When a Ba substitutional on Cs (Ba_{Cs}) in Cs2ThBr5I (space group I4mm) (1 in 8) is calculated with HSE, the calculated maximum gap around the Fermi energy is 4.078 eV, the calculated ε(lowest unoccupied) − ε(highest occupied) is 0.537 eV, the net magnetic moment of the simulation cell (spin only) is 1 Bohr magnetons and the maximum site-projected spin moment is 0.171 Bohr magnetons.
We ran r²SCAN on Pu2SeS (space group P4/mmm) (remark: doubtful) and found that its bulk modulus B_0 is 59 GPa.
When AgAuSn8 (space group C222) is calculated with r²SCAN, the mean atomic volume is 25.6 Å³ per atom.
We ran PET-OMat-S (machine-learned potential) on CaCu9Cd2 (space group P4/mbm) and found that its mean atomic volume is 14.9 Å³ per atom.
When the (010) surface of Co2Hf3Ge4 (space group C2/m) (7.9 Å film) is calculated with LDA (remark: doubtful), the work function is 4.50 eV.
We ran r²SCAN on a neutral Fr vacancy (V_{Fr}) in Fr2AgBiCl6 (space group Fm-3m) (30-atom cell) and found that its calculated maximum gap around the Fermi energy is 2.336 eV and its calculated ε(lowest unoccupied) − ε(highest occupied) is 0.000 eV.
We ran r²SCAN on a neutral Si vacancy in Cr5MnSi2 (space group P-4m2) (32-atom cell) and found that its mean radial displacement of the defect's first coordination shell (positive outward) is -0.054 Å and its maximum host-atom displacement Δr_max is 0.068 Å.
We ran HSE on a (11-20) film of ScVB4 (about 8 Å thick, with Ti for the outermost Sc) and found that its calculated band gap E_g is 0.00 eV.
When KTeOF3 (space group P21) is calculated with RS-DDH, the calculated maximum gap around the Fermi energy is 8.325 eV and the calculated ε(lowest unoccupied) − ε(highest occupied) is 8.325 eV.
When the (110) facet of HfAlC2 (space group P4/mmm) (6.8 Å film) is calculated with HSE, the mean density of states in a window of roughly ±0.2 eV centred on E_F is 0.464 states/eV per atom.
We ran PBEsol+D3(BJ) on BaTeI (space group Immm) and found that its average electron effective mass is 0.40 m_0.
When Sr2In3GaS8 (space group P222) is calculated with HSE, the heat of formation is -1.15 eV per atom.
When PbTe2 (space group Pa-3) is calculated with HSE, the calculated band gap E_g is 0.74 eV.
When the (10-10) surface of GdPdTl (space group P-62m) (13.3 Å film) is calculated with GGA-PBEsol, the work function is 3.40 eV.
We ran TASK on the (010) facet of Ti2Cu3Al (space group Cmmm) (12.7 Å film) (remark: doubtful) and found that its work function is 3.53 eV.
When a Sb substitutional on P (Sb_{P}) in CaNi4AsP2 (space group P4/mmm) (1 in 8) is calculated with OFR2, the mean density of states in a window of roughly ±0.4 eV centred on E_F is 0.584 states/eV per atom.
We ran SevenNet-0 (machine-learned potential) on a neutral Pd-on-Cu antisite in RbPdCuF5 (space group Imma) (32-atom cell, from the pure elements) and found that its ΔE_f is 1.13 eV.
When La2YLuO6 (space group R3) is calculated with OFR2, the mean atomic volume is 15.4 Å³ per atom.
We ran LDA on a neutral In vacancy (V_{In}) in Ti2InN (space group R3m) (28-atom cell, from the pure elements) (remark: doubtful: it includes the strain energy of another functional's geometry) and found that its ΔE_f is 2.18 eV.
We ran SG4 on Bi substituting for Ti in Ti6N2O (space group P-31m) (16.7% Bi) and found that its mean density of states in a window of roughly ±0.4 eV centred on E_F is 0.538 states/eV per atom.
We ran GGA-PBEsol on a neutral Ga vacancy in SrGa2S2Se2 (space group Cccm) (42-atom cell) and found that its net magnetic moment of the simulation cell (spin only) is 1 Bohr magnetons and its maximum site-projected spin moment is 0.275 Bohr magnetons.
We ran HSE on a Pd substitutional on Ag (Pd_{Ag}) (next to 5 Ag, 4 Sc and 1 Ti) in ScTiAg4 (space group P4/mmm) (1 in 16) and found that its mean density of states in a window of roughly ±0.4 eV centred on E_F is 0.299 states/eV per atom, its spin polarization near E_F is -3.51 %, its net magnetic moment of the simulation cell (spin only) is 3.553 Bohr magnetons and its maximum site-projected spin moment is 1.161 Bohr magnetons.
We ran GGA-PBEsol on Ti substituting for Mo (next to 8 Mo and 4 Ru) in Mo5Ru8Co (space group Cm) (1 in 15) and found that its mean density of states in a window of roughly ±0.4 eV centred on E_F is 1.010 states/eV per atom.
When a neutral Au antisite on the In site (Au_{In}) in Ca3Au2AgIn3 (space group P31m) (27-atom cell) is calculated with r²SCAN+D3(BJ)+SOC, the mean density of states in a window of roughly ±0.4 eV centred on E_F is 0.454 states/eV per atom.